Computed values

Compound & Symmetry & Case & Functional & E_surf [J m-2] \\
\hline
Y3PdAl5 & P-62m & (10-10) surface, 12.1 Å film & r²SCAN & 1.5 \\